Simulation summary

| Compound | Space group | Functional | Result |
|---|---|---|---|
| SrLaKSSe2 | Cmcm | HISS+SOC | mean atomic volume 60.8 Å^3/atom |
| Ta3W2V | P4/mmm | vdW-DF3-opt1 | density of states within about 0.2 eV of the Fermi energy 1.015 states/eV per atom |